Computed values

r2SCAN+rVV10 with HSE06 band edges predicts that I4/mmm In(110) on Pnma Sr3SiO(010), fit 2 (remark: this method failed a lab check: a barrier's change between two metals on one substrate) has an electron barrier of 0.681 eV and a hole barrier of 0.00182 eV.

r2SCAN meta-GGA predicts that Ho on CdS(0001) has an interface energy of -4.02 J/m².